First-principles data

* gas-phase reaction e + SnF(NH2)3 → NH2⁺ + SnF(NH2)2 + 2e: PBE0-D3(BJ)//ωB97X-D3(BJ) (remark: not checked against measurements) thermochemical threshold at 0 K 14.04 eV